First-principles data

trigonal AgIn [P3m1], +2.4% biaxial strain in the (0001) plane by LDA (remark: doubtful: the k-mesh, or the interpolation on it, may be too coarse) => density of states within about 0.2 eV of the Fermi level 0.352 states/eV per atom
orthorhombic CoGe<sub>2</sub>Pd [Pmn2<sub>1</sub>], +3% uniaxial strain along [100] by rSCAN => density of states within about 0.2 eV of the Fermi level 0.270 states/eV per atom, energy relative to the unstrained cell 2.478 meV/atom, uniaxial stress, positive in tension 2.341 GPa
AsBrW, two-dimensional (2D) nanosheet by r2SCAN (remark: doubtful) => density of states within about 0.2 eV of the Fermi level 0.190 states/eV per atom
rhombohedral N<sub>2</sub>PbRu [R3m] by PBE => density of states within about 0.2 eV of the Fermi level 0.613 states/eV per atom, mean Fermi velocity 2.347 10⁵ m/s
orthorhombic Co<sub>2</sub>Pd [Immm], +1.5% biaxial strain in the (001) plane by PBEsol => density of states within about 0.2 eV of the Fermi level 1.143 states/eV per atom, mean Fermi velocity 2.857 10⁵ m/s, spin polarisation near the Fermi level -76.16 %, largest spin moment on one atom 1.773 μB, mean in-plane stress, positive in tension 5.108 GPa
Cu6PtNi [P4/mmm] by PBEsol => density of states within about 0.2 eV of the Fermi level 0.489 states/eV per atom
monoclinic AgAuIn<sub>4</sub>Sn<sub>4</sub> [C2], +0.8% biaxial strain in the (010) plane by PBE (remark: doubtful) => density of states within about 0.2 eV of the Fermi level 0.454 states/eV per atom
tetragonal C<sub>3</sub>NbTaTi [I4mm], on the lattice of VTaNbC3 by PBE => density of states within about 0.2 eV of the Fermi level 0.309 states/eV per atom
tetragonal AgIn<sub>2</sub>Sr [P4/mmm], +3% uniaxial strain along [100], other dimensions held by PBE => density of states within about 0.2 eV of the Fermi level 0.391 states/eV per atom, mean Fermi velocity 6.383 10⁵ m/s, uniaxial stress, positive in tension 1.411 GPa
TiNiSi4 [Amm2], at 7.5 GPa by LAK (remark: doubtful: the average over energy may be far from the value at the Fermi level itself, and can even change the other way) => density of states within about 0.2 eV of the Fermi level 0.502 states/eV per atom
rhombohedral CrPtSTe [R3m] by rev-vdW-DF2 => density of states within about 0.2 eV of the Fermi level 0.501 states/eV per atom, mean Fermi velocity 3.720 10⁵ m/s, spin polarisation near the Fermi level 65.42 %, largest spin moment on one atom 2.563 μB
MgSiP2 [R-3m] by r2SCAN => density of states within about 0.2 eV of the Fermi level 0.326 states/eV per atom, mean Fermi velocity 5.665 10⁵ m/s
B2 RuAl [Pm-3m], at 2 GPa by revPBE => density of states within about 0.2 eV of the Fermi level 0.789 states/eV per atom, mean Fermi velocity 5.577 10⁵ m/s
tetragonal CoMnNi<sub>6</sub> [P4/mmm], +3% uniaxial strain along [001] by LDA => density of states within about 0.2 eV of the Fermi level 1.294 states/eV per atom, spin polarisation near the Fermi level -59.25 %, largest spin moment on one atom 3.130 μB
orthorhombic ordered Hf<sub>0.25</sub>Ti<sub>0.75</sub>N [Cmmm], +2% biaxial strain in the (001) plane, other dimensions held by PBE => density of states within about 0.2 eV of the Fermi level 0.451 states/eV per atom
marcasite FeTe<sub>2</sub> by PBEsol => density of states within about 0.2 eV of the Fermi level 0.128 states/eV per atom
tetragonal AsIn<sub>2</sub>N [P-4m2] by PBE+D3(BJ) => density of states within about 0.2 eV of the Fermi level 0.141 states/eV per atom
tetragonal CHfN<sub>2</sub>V<sub>2</sub> [I4/mmm] by WC => density of states within about 0.2 eV of the Fermi level 0.713 states/eV per atom
cubic AgCd [Pm-3m], on the lattice of MgAg by vdW-DF-C09 => density of states within about 0.2 eV of the Fermi level 0.242 states/eV per atom, mean Fermi velocity 14.92 10⁵ m/s, shear modulus (Hill average) 29.35 GPa, Young's modulus (Hill average) 81.12 GPa, elastic constant C11 121.8 GPa, elastic constant C12 111.0 GPa
monoclinic B<sub>8</sub>CrW [C2/m] by LDA => density of states within about 0.2 eV of the Fermi level 0.116 states/eV per atom
rhombohedral CuIr [R-3m] by PBE => density of states within about 0.2 eV of the Fermi level 1.150 states/eV per atom, mean Fermi velocity 3.782 10⁵ m/s
NaCl-type CdSe, +3.6% uniaxial strain along [111] by LDA (VWN) (remark: doubtful) => density of states within about 0.2 eV of the Fermi level 0.242 states/eV per atom
tetragonal PbScY [I4/mmm] by LDA => density of states within about 0.2 eV of the Fermi level 1.321 states/eV per atom
CuGaO2 [I4mm] by optB88-vdW => density of states within about 0.2 eV of the Fermi level 0.495 states/eV per atom, mean Fermi velocity 3.514 10⁵ m/s
monoclinic Al<sub>6</sub>NbTi [C2/m] by LDA => density of states within about 0.2 eV of the Fermi level 0.324 states/eV per atom
orthorhombic ordered ZrSi<sub>0.5</sub>Ge<sub>0.5</sub> [Pmn2<sub>1</sub>], -3% biaxial strain in the (001) plane by LDA => density of states within about 0.2 eV of the Fermi level 0.263 states/eV per atom, energy relative to the unstrained cell 33.53 meV/atom, mean in-plane stress, positive in tension -10.86 GPa
orthorhombic Ge<sub>2</sub>PdPt [Pmc2<sub>1</sub>] by optB88-vdW => density of states within about 0.2 eV of the Fermi level 0.280 states/eV per atom
Fe3Co3Ga2C [P4mm], at 6 GPa by PBEsol => density of states within about 0.2 eV of the Fermi level 0.736 states/eV per atom, spin polarisation near the Fermi level -65.16 %, largest spin moment on one atom 2.346 μB
trigonal NbSSe<sub>3</sub>W [P3m1], -3% biaxial strain in the (0001) plane by r²SCAN+rVV10 => density of states within about 0.2 eV of the Fermi level 0.491 states/eV per atom
Mn3AuZn2 [P-3m1] by PBE => density of states within about 0.2 eV of the Fermi level 0.767 states/eV per atom, spin polarisation near the Fermi level -53.27 %, largest spin moment on one atom 3.481 μB
tetragonal C<sub>2</sub>Mn<sub>5</sub>ScSn<sub>2</sub> [I4/mmm] by PBE => density of states within about 0.2 eV of the Fermi level 0.969 states/eV per atom, spin polarisation near the Fermi level -22.11 %, largest spin moment on one atom 3.009 μB
Zr3S4 [Cmmm], -1.5% biaxial strain in the (100) plane by PBE => density of states within about 0.2 eV of the Fermi level 0.486 states/eV per atom, mean in-plane stress, positive in tension -2.519 GPa